Simulation summary

polar orthorhombic Hf0.5Zr0.5O2 whose cation sites are 12.5% Al and 6.25% Ce, with 3.12% of the O sites vacant to compensate, fully relaxed, one Hf13Zr13Al4Ce2O62 SQS, uniform shift-across (SA) switching path through Pbcm, O passing through the cation planes / PBEsol (remark: not checked against measurements) / switching barrier 160.4 meV per formula unit / energy of the reversed state relative to the start, with the dopants left in place -0.2 meV per formula unit / spontaneous polarization (half the charge switched along c) 83.9 μC/cm²